First-principles data

Hf(NH)I<sub>3</sub>* dissociation into HfI<sub>3</sub>* and NH* on the Hf/N-terminated HfN(100) surface by harmonic transition-state theory on r2SCAN+rVV10//rev-vdW-DF2 (remark: the same calculation in rev-vdW-DF2 missed its lab check on barriers; no saddle was found on the path) => log10 of the forward rate constant in s⁻¹ (200 °C) -12.4, log10 of the forward rate constant in s⁻¹ (300 °C) -7.8, log10 of the forward rate constant in s⁻¹ (400 °C) -4.5, log10 of the backward rate constant in s⁻¹ (300 °C, per site at unit coverages) 10.2
reaction Al(iPr-amd)I2* → Al(iPr-amd)I* + I* on Al/Cu-terminated θ-CuAl2(101), iPr-amd: N,N'-diisopropylacetamidinate by harmonic transition-state theory on RPBE//rev-vdW-DF2 (remark: the reactant is unbound in this method, so this means little) => log10 of the forward rate constant in s⁻¹ (200 °C) 13.0, log10 of the forward rate constant in s⁻¹ (300 °C) 13.1, log10 of the forward rate constant in s⁻¹ (400 °C) 13.1
reaction Ta(NH2)(Cp)* + H* → Ta(NH2)* + CpH* on N-terminated ε-TaN(10-11) by harmonic transition-state theory on optB88-vdW//rev-vdW-DF2 (remark: the same calculation in rev-vdW-DF2 missed its lab check on barriers; the surface itself rearranges; a much lower path may exist; the path's real top is probably higher; only an estimate, as no saddle converged) => log10 of the forward rate constant in s⁻¹ (200 °C, per site at unit coverages) -20.9, log10 of the forward rate constant in s⁻¹ (300 °C, per site at unit coverages) -14.9, log10 of the forward rate constant in s⁻¹ (400 °C, per site at unit coverages) -10.7, log10 of the backward rate constant in s⁻¹ (300 °C, per site at unit coverages) -1.5
the reaction Mo(PhEt)2* → Mo(PhEt)* + PhEt* on Mo(110) precovered with 4.6 H per nm², 1.75 nm² cell, PhEt: ethylbenzene by harmonic transition-state theory on rev-vdW-DF2 (remark: this method missed its lab check on clean surfaces' barriers; the path may rise further; only an estimate, as no saddle converged; may be too fast, as any rise to the separated fragments isn't counted) => log10 of the forward rate constant in s⁻¹ (200 °C) -0.8, log10 of the forward rate constant in s⁻¹ (300 °C) 1.4, log10 of the forward rate constant in s⁻¹ (400 °C) 3.0
reaction Al(C2H5)2(Cp)* → Al(C2H5)(Cp)* + C2H5* on Al-terminated RuAl(100) by harmonic transition-state theory on RPBE//rev-vdW-DF2 (remark: an adsorbate's ring lies on the surface, and has nearly left its metal) => log10 of the forward rate constant in s⁻¹ (200 °C) 3.8, log10 of the forward rate constant in s⁻¹ (300 °C) 5.4, log10 of the forward rate constant in s⁻¹ (400 °C) 6.5
AlH(CH<sub>3</sub>)<sub>2</sub>Cl* dissociating to AlH(CH<sub>3</sub>)<sub>2</sub>* + Cl* on Al/Cu-terminated η2-CuAl(001) (b < c < a) by harmonic transition-state theory on RPBE//rev-vdW-DF2 => log10 of the forward rate constant in s⁻¹ (200 °C) 5.8, log10 of the forward rate constant in s⁻¹ (300 °C) 6.7, log10 of the forward rate constant in s⁻¹ (400 °C) 7.4, log10 of the backward rate constant in s⁻¹ (300 °C, per site at unit coverages) 8.0
reaction Ti(cyclo[CCHCHCHCHCH])* → Ti* + cyclo[CCHCHCHCHCH]* on Si/Ti-terminated C54-TiSi2(131) (axes a < b < c) by harmonic transition-state theory on rev-vdW-DF2 (remark: this method missed its lab check on barriers) => log10 of the forward rate constant in s⁻¹ (200 °C) -4.6, log10 of the forward rate constant in s⁻¹ (300 °C) -1.5, log10 of the forward rate constant in s⁻¹ (400 °C) 0.7, log10 of the backward rate constant in s⁻¹ (300 °C, per site at unit coverages) 5.7
the reaction Rh(CH2CHCHCH2)(Cp)* → Rh(cyclo[CCHCHCHCH])(CH2CHCHCH2)* + H* on Rh(211) precovered with 11.2 H per nm², 1.78 nm² cell by harmonic transition-state theory on rev-vdW-DF2 (remark: this method missed its lab check on clean surfaces' barriers; may be too fast, as any rise to the separated fragments isn't counted) => log10 of the forward rate constant in s⁻¹ (200 °C) 8.2, log10 of the forward rate constant in s⁻¹ (300 °C) 9.0, log10 of the forward rate constant in s⁻¹ (400 °C) 9.6, log10 of the reaction probability per collision from the gas (300 °C, if the layer doesn't block it) 0.0
reaction SiBr<sub>3</sub>CH<sub>3</sub>* → SiBr<sub>3</sub>* + CH<sub>3</sub>* on Mo/Si-terminated tetragonal MoSi<sub>2</sub>(110) by harmonic transition-state theory on r2SCAN+rVV10//rev-vdW-DF2 (remark: the same calculation in rev-vdW-DF2 missed its lab check on barriers) => log10 of the forward rate constant in s⁻¹ (200 °C) -5.6, log10 of the forward rate constant in s⁻¹ (300 °C) -2.3, log10 of the forward rate constant in s⁻¹ (400 °C) 0.1, log10 of the backward rate constant in s⁻¹ (300 °C, per site at unit coverages) 2.2, log10 of the reaction probability per collision from the gas (300 °C) -0.8
CNH* dissociation into NH* and C* on the Al-terminated Ni<sub>2</sub>Al<sub>3</sub>(10-11) surface by harmonic transition-state theory on optB88-vdW//rev-vdW-DF2 (remark: the same calculation in rev-vdW-DF2 missed its lab check on barriers) => log10 of the forward rate constant in s⁻¹ (200 °C) 3.6, log10 of the forward rate constant in s⁻¹ (300 °C) 5.3, log10 of the forward rate constant in s⁻¹ (400 °C) 6.4, log10 of the backward rate constant in s⁻¹ (300 °C, per site at unit coverages) -9.6
the reaction SiHCH3* → CH3* + SiH* on Si/Ti-terminated Ti5Si3(0001) by harmonic transition-state theory on optB88-vdW//rev-vdW-DF2 (remark: the same calculation in rev-vdW-DF2 missed its lab check on barriers; the program warned about an electronic state; the barrier may be too low, as DFT didn't follow the whole path) => log10 of the forward rate constant in s⁻¹ (200 °C) 3.3, log10 of the forward rate constant in s⁻¹ (300 °C) 5.2, log10 of the forward rate constant in s⁻¹ (400 °C) 6.5, log10 of the backward rate constant in s⁻¹ (300 °C, per site at unit coverages) 1.0
CH<sub>3</sub>CH(CH<sub>3</sub>)OH* → CH<sub>3</sub>CH(CH<sub>3</sub>)O* + H* on Ir(111) precovered with 2.9 PF<sub>3</sub>/nm², lateral cell area: 1.03 nm² by harmonic transition-state theory on optB88-vdW//rev-vdW-DF2 (remark: the same calculation in rev-vdW-DF2 missed its lab check on clean surfaces' barriers; may be too fast, as any rise to the separated fragments isn't counted) => log10 of the forward rate constant in s⁻¹ (200 °C) 6.0, log10 of the forward rate constant in s⁻¹ (300 °C) 7.1, log10 of the forward rate constant in s⁻¹ (400 °C) 7.9
splitting of surface-bound SiHCH2CHCH2 into surface-bound SiCH2CHCH2 and one hydrogen adatom on the nickel/silicon-terminated (010) face of NiSi (b the shortest axis, c the longest) by harmonic transition-state theory on optB88-vdW//rev-vdW-DF2 (remark: the same calculation in rev-vdW-DF2 missed its lab check on barriers) => log10 of the forward rate constant in s⁻¹ (200 °C) 6.9, log10 of the forward rate constant in s⁻¹ (300 °C) 8.0, log10 of the forward rate constant in s⁻¹ (400 °C) 8.8, log10 of the backward rate constant in s⁻¹ (300 °C, per site at unit coverages) 8.3
AlClF<sub>2</sub>* → AlF<sub>2</sub>* + Cl* on the Al-terminated D0₂₃ ZrAl<sub>3</sub>(110) surface by harmonic transition-state theory on rev-vdW-DF2 (remark: this method missed its lab check on barriers) => log10 of the forward rate constant in s⁻¹ (200 °C) 9.9, log10 of the forward rate constant in s⁻¹ (300 °C) 10.5, log10 of the forward rate constant in s⁻¹ (400 °C) 10.8, log10 of the backward rate constant in s⁻¹ (300 °C, per site at unit coverages) 11.3, log10 of the reaction probability per collision from the gas (300 °C) 0.0
scission of surface-bound SiH(CH<sub>3</sub>)<sub>3</sub> into surface-bound SiH(CH<sub>3</sub>)<sub>2</sub> and CH<sub>3</sub> on Ru(0001) predosed with Cl to 5.9 atoms/nm², lateral cell area: 1.02 nm² by harmonic transition-state theory on rev-vdW-DF2 (remark: this method missed its lab check on clean surfaces' barriers; the barrier may be too high, as the path starts above the reactants' lowest state; only an estimate, as no saddle converged; may be too fast, as any rise to the separated fragments isn't counted) => log10 of the forward rate constant in s⁻¹ (200 °C) 3.9, log10 of the forward rate constant in s⁻¹ (300 °C) 5.1, log10 of the forward rate constant in s⁻¹ (400 °C) 6.0
surface reaction H<sub>2</sub>* + I* → HI* + H* on the Si-terminated Mo<sub>5</sub>Si<sub>3</sub>(110) surface by harmonic transition-state theory on RPBE//rev-vdW-DF2 => log10 of the forward rate constant in s⁻¹ (200 °C, per site at unit coverages) -5.3, log10 of the forward rate constant in s⁻¹ (300 °C, per site at unit coverages) -2.8, log10 of the forward rate constant in s⁻¹ (400 °C, per site at unit coverages) -0.9, log10 of the backward rate constant in s⁻¹ (300 °C, per site at unit coverages) 10.2